MoZr2Se6 (C2/m) by r2SCAN meta-GGA (remark: not the ground state; doubtful: it includes the strain energy of another functional's geometry) -> formation energy -1.16 eV per atom
Pb3SSe2 (Immm) by rev-vdW-DF2 -> formation energy -0.63 eV per atom
Ge3Si2C3 (Pm) by PBE+SOC (remark: doubtful: it includes the strain energy of another functional's geometry) -> formation energy 0.46 eV per atom
RuIrNi2Al4 (R-3m) by DFT-LDA (remark: doubtful: it includes the strain energy of another functional's geometry) -> formation energy -0.70 eV per atom
SnSrHf2O6 (Pmm2) by DFT (PBEsol) (remark: doubtful: it includes the strain energy of another functional's geometry) -> formation energy -3.08 eV per atom
ordered Hg0.5Zn0.5Se (P2) by DFT (PBE) (remark: doubtful: it includes the strain energy of another functional's geometry) -> formation energy -0.32 eV per atom
LaAlO3 (I4/mcm) by DFT (PBE) -> formation energy -3.28 eV per atom [experiment: LaAlO3 (perovskite, R-3c): formation enthalpy -1801.6 kJ/mol (298 K)]
MoRe (P3m1) by DFT (PBE) -> formation energy 0.21 eV per atom
Nb2CrCo3 (P63/mmc) by PET-OMat-S (machine-learned potential) -> formation energy -0.15 eV per atom
TiWO5 (Amm2) by DFT (PBE) -> formation energy -2.44 eV per atom
ThPt2Ge2 (I4/mmm) by PET-OMat-S (machine-learned potential) -> formation energy -0.82 eV per atom
TaHf5C4Si2 (P-3m1) by DFT (PBE) (remark: doubtful: it includes the strain energy of another functional's geometry) -> formation energy -0.85 eV per atom